Within r²SCAN on r²SCAN+rVV10 geometries, a surface Hf atom (bonded to 5 O, and to F of the adsorbate; 1.0 Å below the adsorbate-free surface's top heavy atom) beside reacted NF3 (split into NO (with O from the slab, with no bond to the surface) and 3 × F (on Hf)) on bare m-HfO₂(1̄11) surface (coverage 0.76 per nm²) (remark: other products may be lower) is found to have a Bader charge of Hf (ground state) of 2.66 e and a Bader charge of Hf (with the core hole, counting its charge) of 2.80 e.